Simulation summary

At the optB86b-vdW level, HgP2 (mercury phosphide) (space group P63/mmc) shows a formation energy of 0.0 eV per atom.
According to r²SCAN, the (101) surface of CaTa2O6 (space group Pmma) (remark: about 0.4 eV less on a face of like energy) has a semilocal electron affinity of 3.43 eV and a semilocal ionisation energy of 6.73 eV.
According to the study of a defect (r2SCAN+rVV10, against HSE06's band edges), a P atom occupying a S lattice site in C6N4S2Cl2 (space group P21/c) has a defect's formation energy in mid-gap, under the growth that favours it of 2.99 eV.
According to r²SCAN, a (112) slab of ZrAl3-type Pd3Tl (space group I4/mmm) has a surface energy of 1.3 J/m².
According to HSE, cubic SrF2 has a theoretical least direct gap of 9.12 eV and a theoretical band gap with spin-orbit coupling of 9.02 eV.
At the the study of adsorption in HSE06+D4 (starting from r2SCAN's structures) level, the (110) surface of Ta3Si (space group P42/n) shows an adsorption energy of H by HSE06+D4 of -1.13 eV.
According to DD-r2SCANH, ScO2 (space group C2/m) has an excess of the least direct gap over the band gap by DD-r2SCANH of 0.16 eV.
At the r²SCAN level, Cs2CoO3 (cesium cobalt oxide) (space group Cmce) shows a volume of 22 Å³ per atom.
According to r2SCAN+rVV10, BaCdSbF (space group P4/nmm) has a magnetic moment of 0.0 μB per atom.
According to r2SCANh, LuAl7Te16O44 (space group P1) has a volume of 15 Å³ per atom.
At the r²SCAN level, MgB7 (space group Imma) shows a formation energy of -0.2 eV per atom.
At the RPBE level, a (101) slab of intermetallic ScCoSn (space group Pnma) (remark: on (101), next to Co and Sc) shows an energy of NH3's fragments side by side in RPBE of -1.07 eV.
According to HSE, Y2Sc2Tl2O (yttrium scandium thallium oxide) (space group I4/mmm) has a theoretical band gap of 0.0 eV.
According to r2SCAN+U, Sr5Cr5O14 (space group R-3m) has a magnetic moment of 0.0 μB per atom.
According to r²SCAN, BaMn2Ge2 (barium manganese germanide) (space group I4/mmm) has a volume of 22 Å³ per atom.
According to r2SCAN+rVV10, CaAsS3 (space group P21/c) has a shear modulus of 19 GPa and a Young's modulus of 48 GPa.
At the r²SCAN level, a (110) slab of intermetallic MgTiGa2 (space group P4/mmm) shows a work function of 3.8 eV.
According to r2SCAN+rVV10, a (121) slab of PrInO3 (praseodymium indium oxide) (space group Pnma) has a surface energy of 1.4 J/m².
At the r²SCAN level, LaNbSi3 (lanthanum niobium silicide) (space group P63/mmc) shows a formation energy of -0.7 eV per atom.
At the r2SCAN+rVV10 level, KSn2Br5 (space group I4/mcm) shows a magnetic moment of 0.0 μB per atom.
At the r²SCAN level, ErTa2N4 (erbium tantalum nitride) (space group Cmcm) shows a formation energy of -1.6 eV per atom.
According to r2SCAN+rVV10, NbAl31Bi16Sb16 (niobium aluminum bismuth antimonide) (space group C2) has a shear modulus of 28 GPa and a Young's modulus of 71 GPa.
At the r²SCAN level, the Se interstitial in pyrochlore Y2Ru2O7 shows a binding energy of one added Se atom of -4.39 eV, a volume that one added Se atom takes up of 14.8 Å³ and a change of the cell's net moment with one Se atom added of 2 μB.
At the r²SCAN level, a (20-21) slab of intermetallic YNi4In6 (space group P-6m2) (no spin) shows a surface energy of 1.0 J/m².
At the r²SCAN level, a (110) slab of Hf2ZrN (hafnium zirconium nitride) (space group Cmmm) shows a surface energy of 2.2 J/m².
According to GGA-PBEsol, intermetallic Ra2Mg16Ga (space group R3m) (compare: mixture) has a volume in PBEsol of 26.08 Å³ per atom and a formation energy in PBEsol of -0.047 eV per atom.
At the r²SCAN level, Rh2PtSn4 (space group C2/m) shows a density of 10.35 g/cm³, an energy above competing phases of 43 meV/atom, a cohesive energy of 4.68 eV/atom and a states at Fermi level of 0.45 per eV per atom.
According to r²SCAN, the (111) surface of purple plague (AuAl2) (space group Fm-3m) has a work function of 4.5 eV.
At the RPBE level, a (101) slab of intermetallic MoBe12 (space group I4/mmm) shows an adsorption energy of CO by RPBE of -1.81 eV.
At the r²SCAN level, a (100) slab of NdMoBO6 (space group P21/c) shows a surface energy of 0.6 J/m².
At the LDA level, Sc6N5 (scandium nitride) (space group C2/m) shows a density of 4.29 g/cm³, an energy above competing phases of -22 meV/atom and a states at Fermi level of 0.20 per eV per atom.
At the r²SCAN level, Zr2TaB6 (zirconium tantalum boride) (space group P6/mmm) shows a bulk modulus of 266 GPa.